Within WC, a two-dimensional (2D) nanosheet of Pt2SSe3 (remark: doubtful) is found to have an ionization potential (IP) of 6.11 eV.

Within DFT-PBEsol, the (010) surface of Ag2CdSiSSe3 (Cm) (8.2 Å film) is found to have an ionization potential (IP) of 5.76 eV.

The (11-20) surface of InGa4P4As (R3m) (5.9 Å film) was studied in DFT-HSE06, where its ionization potential (IP) equals 5.73 eV.

Within HSE03, a neutral vacant mercury site (VHg) in a sheet of HgSe (32-atom cell) is found to have an ionization potential (IP) of 5.73 eV.

Experimentally, ZnO (P63mc) has an ionisation energy of 7.82 eV (photoemission threshold). Within LAK, the (110) surface of rocksalt ZnO (9.1 Å film) is found to have an ionization potential (IP) of 5.36 eV.

The (001) surface of SnGe3 (Cmcm) (6.3 Å film, hydrogen-capped) was studied in r²SCAN+SOC, where its ionization potential (IP) equals 4.70 eV.

The (001) surface of La2CrO6 (C2/c) (16.0 Å film) was studied in BEEF-vdW, where its ionization potential (IP) equals 5.42 eV.

The (101) surface of tetragonal CaWO4 (4.7 Å film) was studied in HLE17, where its ionization potential (IP) equals 8.96 eV.

Within DFT-PBEsol, the (100) surface of BaMgBiH (P4/nmm) (9.4 Å film) is found to have an ionization potential (IP) of 3.40 eV.

The (11-20) surface of SnGe4SSe4 (R3m) (7.9 Å film) was studied in DFT-HSE06, where its ionization potential (IP) equals 5.18 eV.

The (010) surface of Rb2HOCl (P21/m) (8.8 Å film) was studied in r²SCAN+rVV10, where its ionization potential (IP) equals 5.05 eV.

Within rev-vdW-DF2, a two-dimensional (2D) nanosheet of WMoS4 (Cm) (1 layer) is found to have an ionization potential (IP) of 6.04 eV.